Ir₃CuGa₆ (P3m1), (11-20) slab by r2SCAN meta-GGA → workfunction 4.85 eV
D019 WIr₃ (P6₃/mmc), (20-21) slab by r2SCAN meta-GGA → workfunction 5.24 eV